Computed values

one HF molecule on free-standing single-layer graphene with one N-substituted nanopore (six C atoms of one ring removed, 6 edge C → N), translocation transition state | r2SCAN+rVV10 | widening of the opening (mean in-plane move of the nearest atoms away from the guest) 0.00 Å | largest displacement of an atom of the sheet 0.01 Å | deformation energy of the sheet 0.00 eV | net spin moment 0.00 μB